Simulation summary

| compound | symmetry | case | theory | B_0 [GPa] |
|---|---|---|---|---|
| HfVAlC | P3m1 | P3m1 order with 50% unlike pairs | MACE-MPA-0 (machine-learned potential) | 148 |